DFT results

compound, space group, case, functional, remark, result
Ge4Ni3Pd, Pm, -, DFT (LDA), -, density of states within about 0.2 eV of the Fermi level 0.279 states/eV per atom
Ag3In3Mg2, P-6m2, +1.2% biaxial strain in the (0001) plane, DFT (PBEsol), -, density of states within about 0.2 eV of the Fermi level 0.299 states/eV per atom
Gd2PSe, R-3m, "+1.5% biaxial strain in the (0001) plane, other dimensions held", DFT (PBEsol), doubtful, density of states within about 0.2 eV of the Fermi level 0.581 states/eV per atom
BiSi3, Im-3m, "+2% biaxial strain in the (001) plane, other dimensions held", WC, -, "density of states within about 0.2 eV of the Fermi level 0.560 states/eV per atom; energy relative to the unstrained cell 10.44 meV/atom; mean in-plane stress, positive in tension 3.871 GPa"